* Nb8 Pd1 [I4/mmm], neutral Pd$_\text{Nb}$ (8-fold site), Pd-rich case, periodic cell with 27 atoms: DFT (PBEsol) defect formation energy -0.32 eV
* Ag1 Al2 Li1 Se4 [I-42m], Cd$_\text{Ag}$, substituted fraction x = 1/5: HSE06 hybrid DFT (remark: doubtful: it includes the strain energy of another functional's geometry) substitution energy 1.16 eV
* molybdenum monophosphide (MoP) [Pnma]: HSE06 hybrid DFT density of states within about 0.4 eV of the Fermi level 0.366 states/eV per atom, shear modulus (Hill average) 134.9 GPa, Young's modulus (Hill average) 338.2 GPa, Poisson's ratio (Hill average) 0.253, longitudinal speed of sound in a polycrystal 7.413 km/s, transverse speed of sound in a polycrystal 4.261 km/s
* Sc1 Y2 Zn1 [P4mm], (110) face, 4.8 Å thick film: WC (remark: doubtful: it includes the strain energy of another functional's geometry) surface energy 1.20 J/m2
* silver aluminum diselenide (AgAlSe$_2$) [P-4m2]: PET-OMat-S+D3(BJ) (machine-learned potential) bulk modulus 60 GPa
* Ag1 Cu4 [P4/nmm]: HSE12s calculated band gap 0.00 eV
* Co7 Ge6 Hf4 [Im-3m], Sb$_\text{Co}$ (6-fold site), substituted fraction x = 1/14: HSE06 hybrid DFT (remark: doubtful: it includes the strain energy of another functional's geometry) substitution energy 4.84 eV
* FeB-type titanium monosilicide, (110) face, 7.9 Å thick film: DFT (PBEsol) work function 4.09 eV
* Br4 I2 Rb2 Te1 [I4/m]: r2SCAN meta-GGA hole mass (harmonic mean over directions) 1.182 m_e
* Cu3 In2 Pd3 [Pmmm], Ge$_\text{In}$, substituted fraction x = 1/8: PET-OMAD-S (machine-learned potential) substitution energy 0.17 eV
* americium trichloride (AmCl$_3$) [P6$_3$/m]: r2SCAN meta-GGA (remark: doubtful: it includes the strain energy of another functional's geometry) energy of formation -2.30 eV/atom; vs experiment: formation enthalpy = -249.2 kcal/mol (298 K)
* uranium oxide telluride (UOTe) [P4/nmm], N$_\text{O}$, substituted fraction x = 1/8: MACE-MPA-0 (machine-learned potential) substitution energy 2.55 eV
* Se10 Sn3 V2 [C2/m], nanosheet, 2-layer stack: HSE12s net moment 0.17 μB/atom
* Ga1 In6 P7 [P1], neutral V$_\text{In}$ (site 3 of 3), 28 atoms per supercell: DFT (PBEsol) calculated widest gap near the Fermi level 0.658 eV, calculated gap between filled and empty levels 0.000 eV
* Au1 Cu1 Mg3 Pd1 Y3 [P3], neutral V$_\text{Y}$, 27 atoms per supercell: SCAN+rVV10 (remark: doubtful: the average over energy may be far from the value at the Fermi level itself, and can even change the other way) density of states within about 0.4 eV of the Fermi level 0.714 states/eV per atom
* Ag1 O3 Pd1 [Cmmm], neutral V$_\text{O}$ (3-fold site), 30 atoms per supercell: HSEsol density of states within about 0.4 eV of the Fermi level 0.246 states/eV per atom
* barium tellurate (BaTeO$_4$) [P2$_1$/c]: evGW@r²SCAN calculated widest gap near the Fermi level 5.710 eV, calculated gap between filled and empty levels 5.710 eV
* Cu1 Ga1 O3 S1 Sr2 [P4/nmm]: r²SCAN+D4 (remark: doubtful: it includes the strain energy of another functional's geometry) energy of formation -2.26 eV/atom
* Fe1 Pd6 W1 [P4/mmm]: HSE06 hybrid DFT (remark: doubtful: the cells may be in different spin or electronic states, so their differences needn't come from the stated change) density of states within about 0.4 eV of the Fermi level 0.536 states/eV per atom, spin polarisation near the Fermi level -36.16 %
* In2 La1 Mg1 Zn1 [I-4m2], neutral V$_\text{Zn}$, 25 atoms per supercell: SOGGA density of states within about 0.4 eV of the Fermi level 0.470 states/eV per atom
* germanium(II) fluoride (GeF$_2$) [P2$_1$2$_1$2$_1$], Sn$_\text{Ge}$, Sn doping level: 12.5%: HSE06 hybrid DFT calculated widest gap near the Fermi level 5.095 eV, calculated gap between filled and empty levels 5.095 eV
* ordered PbSe$_{0.8}$Te$_{0.2}$ [I4/mmm]: r2SCAN meta-GGA mean electron mass 0.16 m_e
* C3 Nb2 Ti2 [C2/m], (001) face, 15.8 Å thick film: r²SCAN+SOC work function 3.38 eV
* Cu2 Ge4 La3 Pt2 [Immm], neutral V$_\text{La}$ (14-fold site), 33-atom cell, chemical potentials of the pure elements: PET-OMat-S (machine-learned potential) defect formation energy 3.54 eV
* Co3 Si1 [Cmcm], (010) face, 11.0 Å thick film: PET-OMat-S (machine-learned potential) surface energy 2.43 J/m2
* Hf2 S4 Se2 Ta1 [P-1], Cl$_\text{Se}$, substituted fraction x = 1/8: BEEF-vdW (remark: doubtful: it includes the strain energy of another functional's geometry) substitution energy -0.96 eV
* Mg3 Ru2 Y4 [P2/m]: DFT (PBEsol) volume 24.3 Å³/atom
* Ba1 Ca1 Si1 [Pnma], (010) face, 7.5 Å thick film: r²SCAN+D3(BJ)-ATM ionization energy 2.86 eV
* InGa3Al4P8 [R3m]: r2SCAN meta-GGA lattice constant a 3.903 Å, lattice constant c 76.62 Å
* As1 Ca2 N1 Zn1 [P2$_1$/m], (010) face, 5.7 Å thick film: WC ionization energy 3.44 eV
* Zr2S3Te [C2/m], Sb substituting for S (site 2 of 3), 1 in 18: r²SCAN+D3(BJ) calculated gap between filled and empty levels 0.000 eV
* B3 lithium chloride: r2SCAN meta-GGA lattice constant a 5.467 Å